Calculated properties

We ran MACE-MPA-0 (machine-learned potential) on orthorhombic AgCuIn₂ [No. 25] and found that its isotropic shear modulus μ (Hill approximation) is 8.55 GPa, its VRH-averaged elastic modulus E is 23.96 GPa, its ν_VRH is 0.401, its longitudinal sound velocity vl (polycrystalline) is 2.508 km s⁻¹, its isotropic aggregate VS is 1.020 km s⁻¹ and its θD from elastic constants is 126.2 K.